## LiNi4O5 (space group I4/m)
r²SCAN results
average C_abs/V of a small sphere in water (λ = 700–1350 nm): 16.0 μm² per μm³
average C_abs/V of a small sphere in water (λ = 400–700 nm): 12.2 μm² per μm³

## BeC2Mo4 (space group Cmcm)
r²SCAN results
average C_abs/V of a small sphere in water (λ = 700–1350 nm): 4.0 μm² per μm³
average C_abs/V of a small sphere in water (λ = 400–700 nm): 12.4 μm² per μm³